Computed values

In1 O14 Pt4 Sc3 (R-3m)
functional: DFT (r2SCAN)
magnetic moment per atom: 0.00 Bohr magnetons per atom

Sr2MgO2Cl2 (I4/mmm)
functional: r2SCAN+rVV10
magnetic moment per atom: 0.00 Bohr magnetons per atom

As7 Cl1 Ga32 P24 (P-43m)
functional: DFT (r2SCAN)
magnetic moment per atom: 0.00 Bohr magnetons per atom

Cs2MgS3 (Pbcm)
functional: r2SCAN+rVV10
magnetic moment per atom: 0.00 Bohr magnetons per atom

Co1 Pd2 (P4/nmm)
functional: DFT (r2SCAN)
remark: the magnetic order is undecided
magnetic moment per atom: 0.84 Bohr magnetons per atom

As2 Ir4 K1 Ni2 Si4 Sr2 (I4/mmm)
functional: DFT (r2SCAN)
magnetic moment per atom: 0.00 Bohr magnetons per atom

Y3Co7Au2 (Pmma)
functional: DFT (r2SCAN)
remark: the magnetic order is undecided
magnetic moment per atom: 0.91 Bohr magnetons per atom

Ga2 Ge1 Mn3 Pd2 Rh4 (P2_1/m)
functional: DFT (r2SCAN)
magnetic moment per atom: 1.11 Bohr magnetons per atom

Ag1 At1 Mn12 Se12 (R3)
functional: hybrid DFT (HSE06)
magnetic moment per atom: 0.00 Bohr magnetons per atom

In4SiS8 (F-43m)
functional: DFT (r2SCAN)
magnetic moment per atom: 0.00 Bohr magnetons per atom

Sn6Ge16IrTaO48 (P1)
functional: r2SCANh
magnetic moment per atom: 0.00 Bohr magnetons per atom

In3 O16 V4 Zn1 (P2/m)
functional: r2SCAN+U
magnetic moment per atom: 0.04 Bohr magnetons per atom

Ag2ZnSnTe4 (I-42m)
functional: r2SCAN+rVV10
magnetic moment per atom: 0.00 Bohr magnetons per atom

As1 Cu1 Ge1 Te1 (P2/m)
functional: r2SCAN+rVV10
magnetic moment per atom: 0.00 Bohr magnetons per atom

ZrMnZn4 (F-43m)
functional: DFT (r2SCAN)
remark: the magnetic order is undecided
magnetic moment per atom: 0.21 Bohr magnetons per atom

Al1 Mn4 V3 (Im-3m)
functional: DFT (r2SCAN)
magnetic moment per atom: 0.50 Bohr magnetons per atom

1T-Ta2CS2
functional: DFT (r2SCAN)
magnetic moment per atom: 0.00 Bohr magnetons per atom

B2 Ca1 Ir2 (Fddd)
functional: r2SCAN+rVV10
magnetic moment per atom: 0.00 Bohr magnetons per atom

C1 N1 Zr2 (R-3m)
functional: DFT (r2SCAN)
magnetic moment per atom: 0.00 Bohr magnetons per atom

Ba6 Gd1 Na1 O24 Ti6 Zr2 (Cm)
functional: DFT (r2SCAN)
remark: the magnetic order is undecided
magnetic moment per atom: 0.17 Bohr magnetons per atom

As3 Cu1 Si17 (Pm)
functional: DFT (r2SCAN)
magnetic moment per atom: 0.00 Bohr magnetons per atom

Al3 C10 N4 Si11 (P-4m2)
functional: DFT (PBEsol)
magnetic moment per atom: 0.00 Bohr magnetons per atom

SnTeO4F2 (P-421m)
functional: r2SCAN+rVV10
magnetic moment per atom: 0.00 Bohr magnetons per atom

C2 Hf1 Nb2 (R-3m)
functional: DFT (r2SCAN)
magnetic moment per atom: 0.00 Bohr magnetons per atom

Ca1 Ga2 Nd2 O7 (Cc)
functional: DFT (r2SCAN)
remark: 4f moments left out
magnetic moment per atom: 0.00 Bohr magnetons per atom

Co2 Fe1 Ge4 (C2/m)
functional: DFT (r2SCAN)
magnetic moment per atom: 0.00 Bohr magnetons per atom

Be1 Cu2 Si1 Te4 (I-42m)
functional: r2SCAN+rVV10
magnetic moment per atom: 0.00 Bohr magnetons per atom

CuSO4 (P-1)
functional: r2SCAN+U+rVV10
magnetic moment per atom: 0.00 Bohr magnetons per atom

Hf8 N9 Sc2 Sn2 (R-3m)
functional: DFT (r2SCAN)
magnetic moment per atom: 0.00 Bohr magnetons per atom

Ba1 Ir4 Sb12 (Im-3)
functional: r2SCAN+rVV10
magnetic moment per atom: 0.00 Bohr magnetons per atom

Al31 As16 Bi2 Sb15 (C2)
functional: HSEsol
magnetic moment per atom: 0.00 Bohr magnetons per atom

zinc blende CoO
functional: r2SCAN+U+rVV10
magnetic moment per atom: 0.00 Bohr magnetons per atom